Computed values

rhombohedral MgMnTa2Se6 (space group R3); r2SCAN+rVV10; magnetic moment 0.00 μB/atom
rhombohedral BaLaCoRuO6 (space group R3); r2SCAN+U; magnetic moment 0.00 μB/atom
orthorhombic Pt3HgCd2 (space group Cmcm); DFT-r2SCAN; magnetic moment 0.00 μB/atom
monoclinic CuCdO2 (space group P2/c); r2SCAN+U (remark: the magnetic order is undecided); magnetic moment 0.08 μB/atom